Computed values

The (110) surface of Sc₂FeAg (space group P4/mmm) (6.6 Å thin film) was studied in rMS-RPBEl (remark: doubtful), where its work function equals 3.63 eV.
A neutral Al vacancy defect in La₆Al₂O (space group Fm3̄m) (calculated in a cell of 36 atoms) was studied in GGA-PBEsol, where its density of states within about 0.4 eV of the Fermi level equals 1.177 states/eV per atom.
A neutral In-on-Mg antisite (next to 4 In, 6 Mg and 2 Zn) in ordered Mg₂.₅Zn₀.₅In (space group C2/m) (calculated in a cell of 32 atoms) was studied in r²SCAN, where its mean outward shift of the defect site's first shell of neighbours equals 0.030 Å and its largest shift of a host atom equals 0.129 Å.
The (100) surface of Mg₃SSe₂ (space group Immm) (7.6 Å thin film) was studied in EV93, where its ionization potential equals 4.86 eV.
Within r²SCAN, the (10-10) surface of TaMoAs2 (space group P-3m1) (5.7 Å film) is found to have a density of states within about 0.2 eV of the Fermi level of 0.766 states/eV per atom.
A neutral S-on-Au antisite in K₂AuAsS₄ (space group P2₁/m) (calculated in a cell of 32 atoms) was studied in r²SCAN+D3(BJ)-ATM, where its net spin moment of the cell equals 1 μB and its largest spin moment on one atom equals 0.283 μB.
Within GGA-PBEsol, a Cu substitutional on Ni in L12 Ni₃Sn (space group Pm3̄m) (1-in-24 replacement) is found to have a substitution energy of 0.17 eV.
A Ge substitutional on Cd in stannite-type Cu₂CdSiTe₄ (1-in-4 replacement) was studied in LDA (remark: doubtful: it includes the strain energy of another functional's geometry), where its substitution energy equals 1.46 eV.
Within GGA-PBEsol, a neutral In-on-Pd antisite (site 3 of 5) in Pd₁₂InSb₃ (space group P4/mmm) (32 atoms per supercell, pure elements as reference) is found to have a formation energy of 1.41 eV.
Within GGA-PBEsol, the (010) surface of zirconium monogermanide (space group Cmcm) (10.1 Å thin film) is found to have a surface energy of 1.64 J/m2.
Within r²SCAN, BeHg₃Te₄ (space group I4̄2m) is found to have a lattice constant a of 6.350 Å and a lattice constant c of 12.59 Å.
Ca₂MgPAs (space group Cmc2₁) was studied in r²SCAN, where its volume equals 24.5 Å³/atom.